formula & system & theory & remark & (+/0) level relative to the valence band maximum [eV] & pressure coefficient of ε(+1/0) − EV [meV/GPa] & d(EC − ET)/dp, +1/0 level [meV/GPa] \\
\hline
alpha-quartz SiO2 & C substituting for Si (C_Si), most stable geometry for each charge state & DD-r²SCAN & not checked against measurements & 2.63 & -101 & 230 \\